DFT results

[r2SCAN meta-GGA] Si8C2Sn5Ge in I-42m: density = 4.405 g/cm³, mean distance to the nearest neighbour = 2.293 Å, lattice constant a = 5.527 Å, lattice constant c = 22.58 Å, mean distance from Ge to its 4 nearest neighbours = 2.372 Å, mean distance from Sn to its 4 nearest neighbours = 2.539 Å
[r2SCAN meta-GGA] La4SbAs2Te in P2/m, monoclinic, Br on the Te site, 1 out of 4: lattice constant a = 7.731 Å, lattice constant b = 4.466 Å, lattice constant c = 7.828 Å, mean distance from the doped site to its 6 nearest neighbours = 3.302 Å, change in volume per atom = -0.733 %
[r2SCAN meta-GGA] GeSi5 in P2/c, (001) surface, 12.3 Å film, hydrogen-capped: electron affinity = 3.79 eV
[r2SCAN meta-GGA] Sn2Cu2Pd3Ni in Pmmm, orthorhombic: volume = 14.8 Å³ per atom